Calculated properties

Task: estimate the HSE06-D3(BJ) result for the band of the N-H stretch of hydrogen-bonded NH bonded to two Si (the higher in wavenumber of 2 such; one mode per cell) at the reacting site after the step N-H* + SiMe3Cl → N-SiMe2Cl* + CH4 on (0001) face of beta-Si3N4 carrying 6.0 NH2 sites and 6.0 NH sites per nm² (A_cell = 1.5 nm²) (remark: the product may have lower forms).
Answer: mean length of the bonds involved in the stretch 1.022 Å

Q: What does a collision-limit estimate on ωB97M(2)//PBE0-D3(BJ) give for the gas-phase reaction TiCl2(NMe2)2 → TiCl(NMe2)2 + Cl (remark: not checked against measurements)?
A: The log10 of the upper limit to the high-pressure-limit rate constant (s⁻¹) at 200 °C is -32.5, the log10 of the upper limit to the high-pressure-limit rate constant (s⁻¹) at 300 °C is -23.9 and the log10 of the upper limit to the high-pressure-limit rate constant (s⁻¹) at 400 °C is -17.9.

Q: What does LAK ΔSCF on r2SCAN geometries give for an O atom (bonded to 2 Ta at 1.93 to 2.17 Å and 1 Ti at 2.21 Å; 2.2 Å into the amorphous Ta2O5 from the electrode's outer plane) in a stack of amorphous Ta2O5 between TiN(001) electrodes (remark: atoms' shifts narrowly missed their lab check; one small model of the interface; the shift's zero is unsure by a few tenths of an eV)?
A: The O 1s core-level shift with respect to the mean binding energy in a-Ta2O5 3–5.5 Å from the metal is 0.08 eV.

Task: estimate the HSE06 ΔSCF on r2SCAN geometries result for an In atom (with a share of the trapped electrons; neighbours O at 2.04, 2.08, 2.20 and 2.22 Å; nearest metal Zn at 2.64 Å; 2.11 Å from the defect) at an O vacancy (charge 0; the missing O was bonded to 3 In and 1 Zn; nearest metals Zn at 1.7 Å, In at 2.1 Å, In at 2.1 Å, In at 2.6 Å and In at 3.5 Å) in amorphous In-Ga-Zn oxide (In:Ga:Zn = 2:1:1) (remark: not checked against measurements; a learned potential made the glass).
Answer: In 3d core-level shift (CLS) from the mean In binding energy in the pristine film -0.26 eV

Q: What does RPA@PBEsol//r2SCAN+rVV10 give for the HCl/m-HfO2(-111) adsorption system, fluorinated surface with 18.3 fluorine atoms/nm² (molecularly adsorbed at 0.76 per nm²) (remark: not checked against measurements; the surface is metastable, as it has a lower form; a bond of the surface opens)?
A: The adsorption energy, defined as E(adsorbate/surface) − E(surface) − E(free adsorbate) is -0.29 eV.

Q: What does scalar-relativistic r2SCAN give for an isolated pair of neutral V and Hf atoms (lowest electronic state found, head-on collision, by centre-of-mass energy) (remark: not checked against measurements; r2SCAN's free V atom has a configuration that isn't the lowest in CCSD(T); lacks spin-orbit coupling, which matters here)?
A: The minimum interatomic separation R_min in a collision at 1 eV is 1.672 Å, the minimum interatomic separation R_min in a collision at 3 eV is 1.598 Å, the minimum interatomic separation R_min in a collision at 10 eV is 1.455 Å, the minimum interatomic separation R_min in a collision at 30 eV is 1.272 Å and the minimum interatomic separation R_min in a collision at 100 eV is 1.041 Å.

Q: What does r2SCAN + transition-state theory with r2SCAN vibrations give for the Sc adatom on Al-terminated C15 Al2Sc(111) (ideal cut, lowest-energy termination) (remark: this method missed its lab check on pure metals' adatoms; uses lower magnetic states in which it wasn't relaxed)?
A: The log₁₀(Dd / cm² s⁻¹) at 300 °C is -17.4, the log10 of the surface mass-transport diffusivity δD (cm³/s) at 100 °C, stoichiometric crystal is -40.0, the log10 of the surface mass-transport diffusivity δD (cm³/s) at 300 °C, stoichiometric crystal is -29.1 and the log10 of the surface mass-transport diffusivity δD (cm³/s) at 400 °C, stoichiometric crystal is -26.1.

Task: estimate the LAK on r2SCAN geometries result for a Zn atom (bonded to 4 O at 1.95 to 2.00 Å) (the lower in coupling of 2 such) in amorphous 5:1:6 indium-gallium-zinc oxide (pristine structure from quench run 1) (remark: such values missed their lab check; a learned potential made the glass).
Answer: ⁶⁷Zn quadrupolar coupling constant C_Q -7.8 MHz

Q: What does harmonic transition-state theory on rev-vdW-DF2 give for the reaction Ti(CH3CH(CH3)O)4(NH3)* → Ti(CH3CH(CH3)O)3(NH3)* + CH3CH(CH3)O* on N/Ti-terminated TiN(100) (remark: this method missed its lab check on barriers)?
A: The lg(k_fwd/s⁻¹) at 200 °C is 1.8, the lg(k_fwd/s⁻¹) at 300 °C is 3.7 and the lg(k_fwd/s⁻¹) at 400 °C is 5.0.

Task: estimate the ωB97M-V//r2SCAN+rVV10 result for the reaction Si3H8(g) + H* → SiH3* + Si2H6(g) (exchange with a surface group; the molecule's Si atom gives one of its own H atoms to the leaving group, and takes the surface's) at a surface Si atom on H-terminated Si(001)-(2×1) under +3.0% in-plane strain (lateral cell area of 2.51 nm²) (remark: not checked against measurements).
Answer: reactant adsorption energy (negative if bound) -0.64 eV, E(separated products) − E(separated reactants) -0.27 eV, energy of reaction from isolated reactants to adsorbed products, before any product desorbs -0.62 eV and desorption energy of the gaseous product 0.35 eV

Task: estimate the vdW-DF2 result for Ti(NMe2)4 adsorbed on bare W(110) (molecularly adsorbed at 0.88 per nm²) (remark: at best metastable, as a reacted form is lower in r2SCAN+rVV10).
Answer: shortest interfacial N-W bond, adsorbate N to substrate W 2.34 Å

Q: What does HSE06 ΔSCF on r2SCAN geometries give for a Zn atom (neighbours O at 1.91, 1.93, 1.99 and 2.05 Å; nearest metal Ga at 2.87 Å) in amorphous In-Ga-Zn oxide (In:Ga:Zn = 1:3:6) (defect-free, quenched sample 4) (remark: not checked against measurements; a learned potential made the glass)?
A: The Zn 2p core-level shift (CLS) from the mean Zn binding energy in the pristine film is -0.40 eV.

Q: What does HSE06 ΔSCF on r2SCAN+rVV10 geometries give for an N atom (in a molecule with no bond to the surface; bonded to 2 C and Si; accepting an H bond from O) of intact adsorbed SiMe2(NMe2)2 on hydroxylated α-cristobalite SiO2(101) (single silanols, 4.9 OH/nm²) (surface concentration Γ = 0.61 nm⁻²) (remark: not checked against measurements)?
A: The N 1s binding energy shift relative to N bonded to 2 C and one Si in gas-phase SiMe2(NMe2)2 is 0.77 eV.

Task: estimate the scalar-relativistic r2SCAN result for a two-atom system of uncharged H and O in free space (lowest electronic state found, head-on collision, vs. center-of-mass energy) (remark: not checked against measurements).
Answer: minimum interatomic separation R_min in a collision at 1000 eV 0.0765 Å

Task: estimate the ωB97X-D3(BJ) result for gaseous BCl3⁻ (doublet, anion of: boron trichloride).
Answer: B Hirshfeld charge -0.14 e, net charge on each Cl atom from Hirshfeld population analysis -0.29 e, unpaired spin population on boron from Hirshfeld analysis 0.67 and unpaired spin population on each chlorine from Hirshfeld analysis 0.11

Task: estimate the DD-r2SCAN result for Os on the Ga site in wurtzite GaN (spin-polarized, total moment 0 μB at charge state +1 and 1 μB at charge state 0).
Answer: mass-weighted atomic displacement between the relaxed +1 and 0 charge states 2.28 amu^½ Å and peak atomic displacement for the +1/0 charge-state pair 0.18 Å